At the r²SCAN+rVV10 level, tetragonal (P42/nmc) Hf0.5Zr0.5O2 doped with La on 6.25% of the cation sites, with compensating vacancies on 1.56% and uncompensated vacancies on 3.12% of the O sites (zero stress, one Hf15Zr15La2O61 special quasirandom structure (SQS)) (remark: the tetragonal cell is distorted, and is tetragonal only on average) shows a CN_eff(La) of 7.2, a d_mean(La), bond length of 2.426 angstrom, a CN_eff(Hf) of 6.4, a d_mean(Hf), bond length of 2.127 angstrom, a CN_eff(Zr) of 6.5 and a d_mean(Zr), bond length of 2.157 angstrom.
According to PBEsol on r²SCAN+rVV10 geometries, C_Hf at the 180° domain wall on (010) in polar orthorhombic Hf0.5Zr0.5O2 (space group Pca2_1) (wall: locally Pbca with tetragonal pattern reversed and polar layers in register, cation order: alternating planes along c, charge: 0, defect position: (0, 0, 0) in nonpolar parent cell, wall area per defect: 53 Å², wall motion: O crosses cation plane) (remark: not checked against measurements) has a barrier to the wall stepping through the defect in the more favourable direction of 2.718 eV, an Ea for the wall step through the defect, harder direction of 2.736 eV, a highest overall energy barrier for domain-wall motion past the defect in the easier direction of 2.770 eV, an overall barrier to wall passage through the defect, higher-barrier direction of 2.776 eV and a clean-wall barrier for an equal wall area of 0.729 eV.
At the ωB97M-V/C-PCM//B3LYP-D4 level, the formation of GeH3F and H2 from HF and GeH4 in aqueous solution (purely implicit solvation in pure water, undissociated molecules at 1 M) (remark: checked against only a few measurements) shows a Gibbs free energy of reaction at 25 °C of -28.6 kJ mol⁻¹.
According to RPBE//r²SCAN+rVV10, the reaction H* + H* → H2(g) (recombinative desorption) at neighbouring atoms of two dimers in one row (Si-H and Ge-H) on H-covered Si0.5Ge0.5(001) 2×1 surface, epitaxially strained by −2.0% to match Si (2.36 nm² simulation cell) (remark: not checked against measurements; one random arrangement of the alloy) has an E_rxn to fully separated products of 1.78 eV, an E_rxn, adsorbed final state, no desorption of 1.83 eV and a desorption energy of the gas-phase product of -0.04 eV.
According to ωB97M-V/SMD//B3LYP-D4, the In(OH)2(H2O)-PH2 + H2O2 reaction in water (In–P bond oxidation, cluster model of InP) (3 additional explicit water molecules, 1 M etchant, stepwise oxidation) (remark: this method missed its lab check; includes the metal's uptake of water; the metal may hold too few waters) has an electronic energy of the pre-reaction complex with respect to the separated reactants of -84.7 kJ mol⁻¹, an electronic energy of the first intermediate relative to the separated reactants (with the bond whole and no new group other than water on the metal after the oxidant has split) of -352.1 kJ/mol, a ΔE_elec of transition state TS2 (2-fold H transfer) vs. separated reactants of -353.0 kJ mol⁻¹, an electronic energy of the second intermediate relative to the separated reactants (with the bond whole and no new group other than water on the metal after the oxidant has split) of -399.6 kJ/mol, a ΔE‡_elec (separated reactants → TS3, In–O bond formation) of -377.4 kJ mol⁻¹ and an electronic energy of the third intermediate relative to the separated reactants (with the bond whole and a new group other than water on the metal after the oxidant has split) of -399.4 kJ/mol.
At the DFT-LDA level, polar orthorhombic (Pca21) ZrO2 with Ca on 3.12% of the cation sites, compensating vacancies on 1.56% of the O sites and uncompensated vacancies on 1.56% of the O sites (stress-free, one quasi-random Zr31CaO62 cell, single domain, axis 1 the long one and 3 along the polarization as counted from fluorite) (remark: not checked against measurements) shows an elastic stiffness coefficient c11 (Voigt notation) of 378 GPa, an elastic stiffness coefficient c22 (Voigt notation) of 371 GPa, an elastic stiffness coefficient c33 (Voigt notation) of 360 GPa, an elastic stiffness coefficient c23 (Voigt notation) of 130 GPa, an elastic stiffness coefficient c13 (Voigt notation) of 133 GPa and an elastic stiffness coefficient c12 (Voigt notation) of 163 GPa.
At the scalar-relativistic Hartree-Fock level, the He–He pair (neutral atoms, isolated) (lowest-energy spin-unrestricted solution found) (remark: unlike r2SCAN's) shows a difference between the numbers of majority- and minority-spin electrons at 0.35 Å of 2 and a difference between the numbers of majority- and minority-spin electrons at 0.4 Å of 2.
At the r²SCAN molecular dynamics level, a recoiling O atom in SiO2 (α-quartz form, 0 K, 180-atom system, one knock-on event transferring 13.1 eV in the [-0.78 1 -0.22 -0.16] direction to an atom with 2 bonded Si neighbours, aimed 89° away from one, initial line of flight missing the O site 3.5 Å ahead by 0.8 Å) shows a recoil atom kinetic energy after 28.66 fs of 0.49 eV, a recoil atom kinetic energy after 42.33 fs of 0.45 eV, a recoil atom kinetic energy after 64.83 fs of 0.20 eV, a recoil atom kinetic energy after 94.82 fs of 0.30 eV, a recoil atom kinetic energy after 139.79 fs of 0.14 eV and a recoil atom kinetic energy after 211.04 fs of 0.04 eV.
According to DFT (PBEsol), MAX-phase Ti2AlN (remark: not checked against measurements) has a squared Drude plasma frequency (ħω_p)² along a of 15.5 eV² and a squared Drude plasma frequency (ħω_p)² along c of 11.7 eV².
According to DFT (r2SCAN), the H interstitial in zinc-blende ZnSe has a Q_Bader(H), q = +1 of -0.10 e and a Q_Bader(H), q = -1 of -0.49 e.
According to DFT (r2SCAN), a Sr-on-Si substitution in 3C-SiC (remark: the spin is unsure) has a number of unpaired electrons per defect of charge +1 of 3, a number of unpaired electrons per defect of charge 0 of 2, a number of unpaired electrons per defect of charge -1 of 1, an on-site magnetic moment of Sr in the +1 charge state, integrated over the PAW sphere of 0.41 Bohr magnetons, an on-site magnetic moment of Sr in the 0 charge state, integrated over the PAW sphere of 0.27 Bohr magnetons and an on-site magnetic moment of Sr in the -1 charge state, integrated over the PAW sphere of 0.14 Bohr magnetons.
At the DFT (r2SCAN) level, a Zn atom (bonded to 4 O and 1 H; to 4 O without the defect; 2.22 Å from the defect) at an O vacancy holding two H (charge +2; as one H on metal and a hydroxyl; the missing O was bonded to 2 In and 2 Zn; nearest metals In at 2.0 Å, In at 2.2 Å, Zn at 2.2 Å, Zn at 2.3 Å and Ga at 3.4 Å) in amorphous InGaZnO4 of low density (5.24 g/cm³) (remark: such values missed their lab check; a learned potential made the glass) shows a ⁶⁷Zn C_Q of -32.3 MHz and an asymmetry ηQ of the quadrupole coupling tensor of 0.72.
At the ωB97M-V/C-PCM//B3LYP-D4 level, the aqueous cleavage of the Si-O bond of Si(CH3)(OH)2-OSiH3 (a cluster model of a low-k organosilicate) by water (helped by H2PO4⁻) (3 additional explicit water molecules, 1 M etchant, associative mechanism) (remark: this method missed its lab check; in ωB97M-V/SMD it lies below a neighboring minimum, so is no barrier from that side) shows a Gibbs free energy of the first transition state (Si-O bond formation and H transfer) relative to the separated reactants at 25 °C of 65.8 kJ mol⁻¹ and a ΔG(TS2, Si–O cleavage + H transfer) vs. separated reactants at 25 °C of 75.6 kJ mol⁻¹.
According to transition-state theory on optB88-vdW//r²SCAN+rVV10, the reaction WF6 → WF5* + F* on clean (100) surface of TiN (cell footprint 1.16 nm², gas pressure set to 10 Pa) (remark: r2SCAN+rVV10 missed its lab check on sticking probabilities; the path was followed in a higher electronic state) has a kB T² d ln k/dT for the reaction from the adsorbed state at 250 °C of 0.53 eV, a log10 of the rate constant from the adsorbed state in s⁻¹ at 250 °C of 8.0, a log10 of the back-reaction rate constant in s⁻¹ at 250 °C of -4.7 and a base-10 logarithm of the reactive sticking coefficient, 250 °C of 0.0.
According to LAK with a full core hole on r²SCAN geometries, an O atom (neighbours Zn at 1.96 Å (which has 5 O), Zn at 1.97 Å (4 O), Zn at 2.04 Å (4 O), In at 2.17 Å (6 O)) in In-Zn-O in the amorphous phase (In:Zn at. ratio 1:1) (defect-free, melt-quenched sample 2, broadened by 1 eV, energy scale aligned to the experimental peak of ZnO) (remark: not checked against measurements; a learned potential made the glass) has an O K-edge absorption intensity at the top of peak 1 of 3 (as a cross section) of 1.23 Mb, an O K-edge XAS peak cross-section (peak 2 of 3) of 0.78 Mb and a maximum cross-section of the 3rd of 3 peaks in the O K-edge absorption spectrum of 0.42 Mb.
According to rev-vdW-DF2, AlEt3 adsorbed on bare W(110) (coverage 0.88 per nm², reacted: split into AlC2H5 (on W) and 2 × C2H5 (on W), 2 Al-C bonds opened) (remark: the same calculation in r2SCAN+rVV10 missed its lab check; counts from the monomer, though the vapour can be largely dimers; other products may be lower) has a reactive adsorption energy E_ads vs. gas-phase adsorbate (more negative = stronger binding) of -3.52 eV.